DFT results

r2SCAN meta-GGA predicts that Al₂Au₄Zr (I4/mmm, #139) (remark: the magnetic order is undecided) has a largest atom-resolved magnetic moment of 0.23 μ_B, a saturation magnetisation μ_0M_s of 0.03 T, a magnitude of the spin polarisation of the Fermi-level density of states of 22 % and an E(lowest non-FM order) − E(FM) of 0.0 meV per magnetic atom.

r²SCAN+rVV10 gives Hf2Ta5Ge2C6 (P-3m1) a ΔH_f of -0.73 eV per atom.